At the r2SCAN level, V2PtSi2 (space group P4/mbm) shows a density of electronic states g(E) within roughly 0.2 eV on either side of the Fermi level of 0.791 states/eV per atom.
At the PBEsol level, the tetragonal Ir$_3$Hf$_2$Mg(110) surface (space group P4/mmm) (4.4 Å film) shows a density of electronic states g(E) within roughly 0.2 eV on either side of the Fermi level of 0.579 states/eV per atom.
At the PBEsol level, a (110)-oriented film of Al$_2$NiPt (about 8 Å thick, with Ti for the outermost Al) (remark: doubtful) shows a density of electronic states g(E) within roughly 0.2 eV on either side of the Fermi level of 0.672 states/eV per atom.
At the PBEsol level, orthorhombic TiSiGe (space group Fdd2) shows a density of electronic states g(E) within roughly 0.2 eV on either side of the Fermi level of 0.367 states/eV per atom.
At the vdW-DF2 level, a (11-20)-oriented film of RhLaGe (about 8 Å thick (on the ordered crystal's own axes)) shows a density of electronic states g(E) within roughly 0.2 eV on either side of the Fermi level of 0.706 states/eV per atom.
At the LDA level, the (110) surface of PdAuAgCu (space group P4mm) (4.0 Å film) (remark: doubtful) shows a density of electronic states g(E) within roughly 0.2 eV on either side of the Fermi level of 0.354 states/eV per atom.
At the LDA level, trigonal Co$_2$Y$_3$ (space group P-3m1) shows a density of electronic states g(E) within roughly 0.2 eV on either side of the Fermi level of 0.648 states/eV per atom.
According to r2SCAN, the hexagonal Fe$_2$Yb(10-10) surface (space group P6$_3$/mmc) (8.6 Å film) (remark: 4f moments left out) has a density of electronic states g(E) within roughly 0.2 eV on either side of the Fermi level of 0.796 states/eV per atom, a spin polarization ratio near the Fermi energy of -58.37 % and a highest spin magnetic moment among all atomic sites of 2.746 Bohr magnetons.
At the HISS level, tetragonal ZnRh$_5$W$_4$ (space group P4/mmm) shows a density of electronic states g(E) within roughly 0.2 eV on either side of the Fermi level of 0.352 states/eV per atom.
According to HSE06, the tetragonal ordered Hf$_{0.75}$Zr$_{0.25}$C(110) surface (space group P4/mmm) (11.6 Å film) has a density of electronic states g(E) within roughly 0.2 eV on either side of the Fermi level of 0.125 states/eV per atom.
According to HSE06, tetragonal Pd$_4$La$_2$P$_3$ (space group I-4m2) has a density of electronic states g(E) within roughly 0.2 eV on either side of the Fermi level of 0.179 states/eV per atom.
According to HSE06, the orthorhombic MgSrGe$_3$(001) surface (space group Cmcm) (6.1 Å film) (remark: doubtful) has a density of electronic states g(E) within roughly 0.2 eV on either side of the Fermi level of 0.285 states/eV per atom.